DFT results

In-Ga-O in the amorphous phase (In:Ga at. ratio 3:1), O atom (bonded to 2 In and 2 Ga; 2.63 Å from the defect) at interstitial H (charge -1; as a hydroxyl; nearest metals In at 2.6 Å, In at 2.6 Å, In at 2.7 Å, Ga at 2.8 Å and Ga at 2.9 Å)
functional: r²SCAN
remark: not checked against measurements; a learned potential made the glass; it may ionize in a larger cell; metals trap two of the electrons, and in HSE06 such forms are almost never as stable as charge +1; without the cell's charged background, about 0.2 eV higher per unit of positive charge; with the core hole its sign may differ
O 1s binding energy shift without final-state effects, relative to the O average in the defect-free film: 0.82 eV
O 1s binding energy shift in the initial-state approximation, relative to the same atom without the defect: 0.10 eV

free-standing (001) slab of polar orthorhombic (Pca21) Hf0.5Zr0.5O2 with 6 cation layers, Ps along c, interleaved Hf and Zr atomic layers, each surface carrying 4 H2O and the positive one donating 1 H⁺ to the negative one, counts per 26 Å² cell
functional: r²SCAN on r²SCAN+rVV10 geometries
remark: not checked against measurements; some molecules are loosely bound and turn easily; sensitive to the arrangement of H
E_vac at the face with positive polarisation charge referenced to E_vac at the face with negative polarisation charge: -0.16 eV

an adlayer of CH3C on Ni/Si-terminated NiSi(111), 1.16 nm² cell
functional: r²SCAN+rVV10//rev-vdW-DF2
remark: not checked against measurements; may be too high, as it was run without spin
mean reaction energy per adsorbate for forming the adlayer from CH4(g) and H2(g), at 0.9 nm⁻²: 1.65 eV
mean reaction energy per adsorbate for forming the adlayer from CH4(g) and H2(g), at 3.5 nm⁻²: 1.80 eV
mean reaction energy per adsorbate for forming the adlayer from CH4(g) and H2(g), at 5.2 nm⁻²: 1.81 eV

single Bi atom on freestanding monolayer 1H-MoSe2 with one Mo and its six coordinating Se atoms removed, where the atom settles on the sheet
functional: r²SCAN+rVV10
Bader effective charge of Bi, positive for electron loss: -0.29 e
m_Hirshfeld(Bi): 0.03 μB
M_tot: 1 μB
shortest bismuth–molybdenum distance: 3.02 angstrom

the reaction MoH2(EtCp)2(g) + 14 O2(g) → Mo(s) + 14 CO2(g) + 10 H2(g)
functional: optB88-vdW//rev-vdW-DF2
remark: this method missed its lab check, putting depositions too far uphill
electronic energy change of the reaction, ΔE: -54.52 eV
free energy change of the reaction at 200 °C, 1 bar of each gas: -60.74 eV
free energy change of the reaction at 300 °C, 1 bar of each gas: -61.76 eV
free energy change of the reaction at 400 °C, 1 bar of each gas: -62.82 eV

one Na adatom on free-standing monolayer h-BN with a four-atom hole (one N and its three neighbours) whose 6 rim atoms are replaced by O
functional: r²SCAN+rVV10
remark: this method missed its lab check
E_sheet + E_free atom − E_sheet+atom at the most stable site: 0.88 eV
relative energy of the deepest site (zero: Na atom in its bulk): 0.25 eV
energy of the lowest-energy site referenced to the adatom on the pristine sheet: -0.74 eV

[PdCl2(H2O)2](aq), singlet square-planar complex
functional: ωB97M-V/SMD//B3LYP-D4 with 12 explicit outer waters
total IAO charge of the explicit outer hydration shell: 0.21 e

monoclinic ZrO2 in P21/c, C on O's site, charge +2, spin 1, on the O site with 3 Zr at a mean 2.09 Å, about C1 symmetry
functional: PBEsol on HSE06 geometries
remark: such values missed their lab check; this charge is never the stable one; the ground state is unsure; not corrected for spin contamination; values under 150 MHz may be the supercell's
spin-spin dipolar zero-field splitting parameter D: 13052 MHz
magnitude of the zero-field splitting parameter E (spin-spin contribution only): 86 MHz